DFT results

## Sm$_2$Cu(SO$_4$)$_2$(TeO$_3$)$_2$ (P-1)
r²SCAN results
K/G: 1.69
longitudinal wave speed c$_L$: 4.37 km/s
sound velocity v$_T$ (shear mode): 2.51 km/s
average sound speed v$_{avg}$: 2.79 km/s
Debye temperature: 346 K
minimal lattice thermal conductivity (k$_{min}$): 0.91 W/(m·K)

## CoTi$_3$Sn$_2$(PO$_4$)$_6$ (P1)
r²SCAN+U results
K/G: 1.17
longitudinal wave speed c$_L$: 5.51 km/s
sound velocity v$_T$ (shear mode): 3.48 km/s
average sound speed v$_{avg}$: 3.83 km/s
Debye temperature: 485 K
minimal lattice thermal conductivity (k$_{min}$): 1.3 W/(m·K)

## iron diindium tetrasulfide (FeIn$_2$S$_4$) (Fd-3m)
r²SCAN results
K/G: 2.55
longitudinal wave speed c$_L$: 5.07 km/s
sound velocity v$_T$ (shear mode): 2.58 km/s
average sound speed v$_{avg}$: 2.89 km/s
Debye temperature: 309 K
minimal lattice thermal conductivity (k$_{min}$): 0.74 W/(m·K)

## Mg2PtGa3 (P63/mmc)
r²SCAN results
remark: metallic, and in good metals electrons carry most of the heat
K/G: 2.31
longitudinal wave speed c$_L$: 4.60 km/s
sound velocity v$_T$ (shear mode): 2.41 km/s
average sound speed v$_{avg}$: 2.69 km/s
Debye temperature: 314 K
minimal lattice thermal conductivity (k$_{min}$): 0.80 W/(m·K)

## Cr$_2$Ta$_2$O$_{11}$ (R-3m)
r²SCAN+rVV10 results
K/G: 1.24
longitudinal wave speed c$_L$: 4.45 km/s
sound velocity v$_T$ (shear mode): 2.77 km/s
average sound speed v$_{avg}$: 3.06 km/s
Debye temperature: 378 K
minimal lattice thermal conductivity (k$_{min}$): 0.96 W/(m·K)

## BaCoRhAs$_2$ (I-4m2)
r²SCAN results
remark: metallic, and in good metals electrons carry most of the heat
K/G: 2.02
longitudinal wave speed c$_L$: 4.09 km/s
sound velocity v$_T$ (shear mode): 2.24 km/s
average sound speed v$_{avg}$: 2.49 km/s
Debye temperature: 269 K
minimal lattice thermal conductivity (k$_{min}$): 0.63 W/(m·K)

## CaAu$_6$Si$_2$ (P4/mmm)
r²SCAN results
remark: metallic, and in good metals electrons carry most of the heat
K/G: 5.33
longitudinal wave speed c$_L$: 3.39 km/s
sound velocity v$_T$ (shear mode): 1.31 km/s
average sound speed v$_{avg}$: 1.49 km/s
Debye temperature: 168 K
minimal lattice thermal conductivity (k$_{min}$): 0.48 W/(m·K)

## Ba$_2$Mg$_3$AlSn$_4$ (P-4m2)
r²SCAN results
remark: metallic, and in good metals electrons carry most of the heat
K/G: 1.89
longitudinal wave speed c$_L$: 3.82 km/s
sound velocity v$_T$ (shear mode): 2.13 km/s
average sound speed v$_{avg}$: 2.37 km/s
Debye temperature: 230 K
minimal lattice thermal conductivity (k$_{min}$): 0.48 W/(m·K)

## Gd$_2$ZrO$_5$ (Cmcm)
r²SCAN results
K/G: 3.30
longitudinal wave speed c$_L$: 5.71 km/s
sound velocity v$_T$ (shear mode): 2.65 km/s
average sound speed v$_{avg}$: 2.99 km/s
Debye temperature: 352 K
minimal lattice thermal conductivity (k$_{min}$): 0.96 W/(m·K)

## SmCdGa (P-62m)
r²SCAN results
remark: metallic, and in good metals electrons carry most of the heat
K/G: 1.45
longitudinal wave speed c$_L$: 4.14 km/s
sound velocity v$_T$ (shear mode): 2.48 km/s
average sound speed v$_{avg}$: 2.75 km/s
Debye temperature: 288 K
minimal lattice thermal conductivity (k$_{min}$): 0.63 W/(m·K)

## Pd$_3$PtAl$_3$Si (R3)
r²SCAN results
remark: metallic, and in good metals electrons carry most of the heat
K/G: 2.47
longitudinal wave speed c$_L$: 5.52 km/s
sound velocity v$_T$ (shear mode): 2.83 km/s
average sound speed v$_{avg}$: 3.17 km/s
Debye temperature: 390 K
minimal lattice thermal conductivity (k$_{min}$): 1.1 W/(m·K)

## Zr$_6$FeCo (Amm2)
r²SCAN results
remark: metallic, and in good metals electrons carry most of the heat
K/G: 2.79
longitudinal wave speed c$_L$: 4.64 km/s
sound velocity v$_T$ (shear mode): 2.28 km/s
average sound speed v$_{avg}$: 2.57 km/s
Debye temperature: 281 K
minimal lattice thermal conductivity (k$_{min}$): 0.69 W/(m·K)

## Mn$_3$Ru (Cmcm)
r²SCAN results
remark: metallic, and in good metals electrons carry most of the heat
K/G: 2.11
longitudinal wave speed c$_L$: 5.08 km/s
sound velocity v$_T$ (shear mode): 2.74 km/s
average sound speed v$_{avg}$: 3.06 km/s
Debye temperature: 379 K
minimal lattice thermal conductivity (k$_{min}$): 1.0 W/(m·K)

## ZnFeF5 (P-1)
r²SCAN+U results
K/G: 2.19
longitudinal wave speed c$_L$: 4.89 km/s
sound velocity v$_T$ (shear mode): 2.60 km/s
average sound speed v$_{avg}$: 2.91 km/s
Debye temperature: 373 K
minimal lattice thermal conductivity (k$_{min}$): 1.0 W/(m·K)

## Nb3AlC (Cmcm)
r²SCAN results
remark: metallic, and in good metals electrons carry most of the heat
K/G: 1.90
longitudinal wave speed c$_L$: 6.94 km/s
sound velocity v$_T$ (shear mode): 3.86 km/s
average sound speed v$_{avg}$: 4.29 km/s
Debye temperature: 518 K
minimal lattice thermal conductivity (k$_{min}$): 1.3 W/(m·K)

## Hf$_6$Zn$_6$N (Fd-3m)
r²SCAN results
remark: metallic, and in good metals electrons carry most of the heat
K/G: 1.80
longitudinal wave speed c$_L$: 4.31 km/s
sound velocity v$_T$ (shear mode): 2.44 km/s
average sound speed v$_{avg}$: 2.71 km/s
Debye temperature: 319 K
minimal lattice thermal conductivity (k$_{min}$): 0.80 W/(m·K)

## Ba$_2$NiTe$_4$O$_{10}$Cl$_2$ (P-1)
r²SCAN+U results
K/G: 1.84
longitudinal wave speed c$_L$: 3.69 km/s
sound velocity v$_T$ (shear mode): 2.07 km/s
average sound speed v$_{avg}$: 2.31 km/s
Debye temperature: 259 K
minimal lattice thermal conductivity (k$_{min}$): 0.62 W/(m·K)

## Ti5IrPd4 (P4/mmm)
r²SCAN results
remark: metallic, and in good metals electrons carry most of the heat
K/G: 2.66
longitudinal wave speed c$_L$: 5.35 km/s
sound velocity v$_T$ (shear mode): 2.68 km/s
average sound speed v$_{avg}$: 3.00 km/s
Debye temperature: 360 K
minimal lattice thermal conductivity (k$_{min}$): 0.96 W/(m·K)

## La$_6$PdZn$_5$ (Cmmm)
r²SCAN results
remark: metallic, and in good metals electrons carry most of the heat
K/G: 2.30
longitudinal wave speed c$_L$: 3.54 km/s
sound velocity v$_T$ (shear mode): 1.86 km/s
average sound speed v$_{avg}$: 2.08 km/s
Debye temperature: 208 K
minimal lattice thermal conductivity (k$_{min}$): 0.46 W/(m·K)

## CoAu$_2$(CN)$_8$·8H$_2$O (P-1)
r²SCAN+rVV10 results
K/G: 2.50
longitudinal wave speed c$_L$: 3.49 km/s
sound velocity v$_T$ (shear mode): 1.78 km/s
average sound speed v$_{avg}$: 2.00 km/s
Debye temperature: 262 K
minimal lattice thermal conductivity (k$_{min}$): 0.76 W/(m·K)

## chromium(V) fluoride (CrF$_5$) (Pbcm)
r²SCAN+U+rVV10 results
K/G: 1.63
longitudinal wave speed c$_L$: 3.20 km/s
sound velocity v$_T$ (shear mode): 1.86 km/s
average sound speed v$_{avg}$: 2.06 km/s
Debye temperature: 262 K
minimal lattice thermal conductivity (k$_{min}$): 0.70 W/(m·K)

## hexagonal rubidium hexafluorogermanate (P6$_3$mc)
r²SCAN results
K/G: 2.05
longitudinal wave speed c$_L$: 3.21 km/s
sound velocity v$_T$ (shear mode): 1.75 km/s
average sound speed v$_{avg}$: 1.95 km/s
Debye temperature: 229 K
minimal lattice thermal conductivity (k$_{min}$): 0.58 W/(m·K)

## ScMn$_2$Pt$_9$ (P4/mmm)
r²SCAN results
remark: metallic, and in good metals electrons carry most of the heat
K/G: 2.47
longitudinal wave speed c$_L$: 4.46 km/s
sound velocity v$_T$ (shear mode): 2.29 km/s
average sound speed v$_{avg}$: 2.56 km/s
Debye temperature: 308 K
minimal lattice thermal conductivity (k$_{min}$): 0.82 W/(m·K)

## Cu$_5$Ga (P-62m)
r²SCAN results
remark: metallic, and in good metals electrons carry most of the heat
K/G: 3.08
longitudinal wave speed c$_L$: 4.96 km/s
sound velocity v$_T$ (shear mode): 2.36 km/s
average sound speed v$_{avg}$: 2.66 km/s
Debye temperature: 347 K
minimal lattice thermal conductivity (k$_{min}$): 1.0 W/(m·K)

## Sc$_4$GeSbTe$_2$ (P2/m)
r²SCAN results
remark: metallic, and in good metals electrons carry most of the heat
K/G: 1.58
longitudinal wave speed c$_L$: 4.92 km/s
sound velocity v$_T$ (shear mode): 2.88 km/s
average sound speed v$_{avg}$: 3.19 km/s
Debye temperature: 327 K
minimal lattice thermal conductivity (k$_{min}$): 0.70 W/(m·K)

## CoIrSb2 (P-3m1)
r²SCAN results
remark: metallic, and in good metals electrons carry most of the heat
K/G: 1.72
longitudinal wave speed c$_L$: 4.34 km/s
sound velocity v$_T$ (shear mode): 2.48 km/s
average sound speed v$_{avg}$: 2.76 km/s
Debye temperature: 313 K
minimal lattice thermal conductivity (k$_{min}$): 0.75 W/(m·K)

## SrCaRu$_2$Si$_2$ (P4mm)
r²SCAN results
remark: metallic, and in good metals electrons carry most of the heat
K/G: 1.33
longitudinal wave speed c$_L$: 4.67 km/s
sound velocity v$_T$ (shear mode): 2.86 km/s
average sound speed v$_{avg}$: 3.16 km/s
Debye temperature: 338 K
minimal lattice thermal conductivity (k$_{min}$): 0.75 W/(m·K)

## Sc$_2$Pd$_9$In (P4/mmm)
r²SCAN results
remark: metallic, and in good metals electrons carry most of the heat
K/G: 2.95
longitudinal wave speed c$_L$: 4.76 km/s
sound velocity v$_T$ (shear mode): 2.30 km/s
average sound speed v$_{avg}$: 2.58 km/s
Debye temperature: 307 K
minimal lattice thermal conductivity (k$_{min}$): 0.83 W/(m·K)

## V$_{12}$CoSi$_3$ (Pmmm)
r²SCAN results
remark: metallic, and in good metals electrons carry most of the heat
K/G: 1.99
longitudinal wave speed c$_L$: 7.56 km/s
sound velocity v$_T$ (shear mode): 4.15 km/s
average sound speed v$_{avg}$: 4.62 km/s
Debye temperature: 591 K
minimal lattice thermal conductivity (k$_{min}$): 1.6 W/(m·K)

## Na$_2$NiFeF$_7$ weberite
r²SCAN+U results
K/G: 1.83
longitudinal wave speed c$_L$: 5.68 km/s
sound velocity v$_T$ (shear mode): 3.19 km/s
average sound speed v$_{avg}$: 3.55 km/s
Debye temperature: 456 K
minimal lattice thermal conductivity (k$_{min}$): 1.2 W/(m·K)

## Ca2Fe2CP2 (C2/m)
r²SCAN results
remark: metallic, and in good metals electrons carry most of the heat
K/G: 1.36
longitudinal wave speed c$_L$: 6.06 km/s
sound velocity v$_T$ (shear mode): 3.69 km/s
average sound speed v$_{avg}$: 4.08 km/s
Debye temperature: 481 K
minimal lattice thermal conductivity (k$_{min}$): 1.2 W/(m·K)

## HfZr3Sb2As2 (P3m1)
r²SCAN results
remark: metallic, and in good metals electrons carry most of the heat
K/G: 1.80
longitudinal wave speed c$_L$: 5.03 km/s
sound velocity v$_T$ (shear mode): 2.84 km/s
average sound speed v$_{avg}$: 3.16 km/s
Debye temperature: 335 K
minimal lattice thermal conductivity (k$_{min}$): 0.75 W/(m·K)